r²SCAN run on LaSeS (Cm) finished: formation energy per atom = -2.0 eV/atom
vdW-DF2 run on HfPt9Zn2 (P4/mmm), Pd incorporated on the Pt sublattice (site 3 of 4), site fraction 1/18 finished: ΔE_sub = 0.0 eV
HSE06@PBE run on pyrite-type MgTe2 (Pa-3), (110) surface, 9.9 Å film finished: E_vac − E_CBM = 3.6 eV
r²SCAN run on TaV2Fe3 (P4/mmm), (110) surface, 9.9 Å film finished: WF = 4.7 eV
PBEsol run on ScPd2Sn, (10-10)-cut slab, film thickness ~12 Å, plane indexed on the ordered lattice finished: mean density of states in a window of roughly ±0.2 eV centred on E_F = 0.532 states/eV per atom
SOGGA run on Nb2CN (P-6m2), neutral C-on-N antisite, 32-atom cell, from the pure elements (remark: doubtful: it includes the strain energy of another functional's geometry) finished: ΔE_f = 1.7 eV
optB88-vdW run on Pt4Ag5 (I4/mmm), neutral Pt-on-Ag antisite defect (next to 6 Ag and 6 Pt), 27-site supercell, μ_Ag at the Ag-rich limit (remark: doubtful: it includes the strain energy of another functional's geometry) finished: ΔE_f = 0.0 eV
PBEsol run on Ti3Se5 (P-1), neutral Se vacancy (site 4 of 5), 32 atoms per supercell finished: mean density of states in a window of roughly ±0.4 eV centred on E_F = 0.694 states/eV per atom
PET-OMat-S (machine-learned potential) run on Zr2W2C3 (R-3m) finished: average volume per atom = 13 Å³ per atom
r²SCAN run on CaAg6Ga4 (P-6m2), Au incorporated on the Ag sublattice (10-fold site), site fraction 1/18 finished: mean density of states in a window of roughly ±0.4 eV centred on E_F = 0.340 states/eV per atom
r²SCAN run on Nb2AuC (P63/mmc) finished: mean density of states in a window of roughly ±0.4 eV centred on E_F = 0.517 states/eV per atom
vdW-DF3-opt1 run on Mg2SeI2, isolated sheet finished: E_vac − E_CBM = 3.7 eV
HSE06 run on Y3NiCu2Al3 (P-62m), (10-10) surface plane, 6.0 Å thick film finished: WF = 2.7 eV
r2SCAN+SOC run on CuSn2 (Fm-3m), (1 1 0) surface plane, 11.3 Å thick film (remark: doubtful: it includes the strain energy of another functional's geometry) finished: specific surface energy = 0.5 J/m^2
HSE06 run on AgCuGa4 (P4/mmm), (1 0 1) surface plane, 3.4 Å thick film finished: calculated band-gap energy = 0.0 eV
r2SCAN+rVV10 run on Zr2Ti3Ni2 (C2/m), (1 1 0) surface plane, 14.3 Å thick film finished: specific surface energy = 2.6 J/m^2
SevenNet-l3i5 (machine-learned potential) run on MgY2ScC (P4/mmm), neutral Y vacancy, 30-atom cell, from the pure elements finished: ΔE_f = 2.9 eV
rVV10 run on indium(III) sulfide (Pbam), isolated sheet, thickness of 2 layers finished: ionization potential = 6.4 eV
HSE06 run on MgLa2YO (P4/mmm), neutral Y-on-La antisite defect, 30 atoms per supercell finished: mean density of states in a window of roughly ±0.4 eV centred on E_F = 0.683 states/eV per atom
HSE06 run on Mo8Cr (I4/mmm) finished: calculated band-gap energy = 0.0 eV
MS-B86bl run on TaNb2Si2 (P4/mbm), (1 0 0) surface plane, 13.4 Å thick film finished: mean density of states in a window of roughly ±0.2 eV centred on E_F = 0.531 states/eV per atom
r2SCAN+rVV10 run on Sc3GaO (Cmcm) finished: calculated band-gap energy = 0.0 eV
SG4 run on Ru2CoCuAl2 (P4/mmm), (1 1 0) surface plane, 8.2 Å thick film finished: mean density of states in a window of roughly ±0.2 eV centred on E_F = 1.050 states/eV per atom
rVV10 run on Bi2Sb2Se3Te3 (P2/m), isolated sheet, 1L finished: formation energy per atom = -0.1 eV/atom